Calculated properties

| crystal | space group | system | theory | remark | density of electronic states g(E) within roughly 0.2 eV on either side of the Fermi level [states/eV per atom] |
|---|---|---|---|---|---|
| TiCoSi4 | F222, no. 22 | at 20 GPa | LDA (VWN) | - | 0.626 |
| delta-TaN | - | - | GGA-PBE | doubtful | 0.382 |
| ordered SnS0.5SeTe0.5 | P3m1, no. 156 | at 2 GPa | DFT-LDA | - | 0.485 |
| Ca2LaTaN4 | I-4m2, no. 119 | - | GGA-PBEsol | doubtful | 0.047 |